| compound | system | theory | remark | ¹⁴N Fermi contact hyperfine constant [MHz] | ¹⁴N dipolar HFCC A_dip (A∥ = A_iso + 2A_dip) [MHz] |
|---|---|---|---|---|---|
| aluminium nitride | Hf_Al–Zr_Al pair, charge 0, spin 1, about Cs symmetry, nucleus: N with 2 Al at 1.82 Å, 1 Hf at 2.10 Å and 1 Zr at 2.11 Å, 2.11 Å from the atom with the most spin | r2SCAN on HSE06 geometries | the ground state is unsure; in a test radical the isotropic part was over 25% off the all-electron value | 0.37 | -1.16 |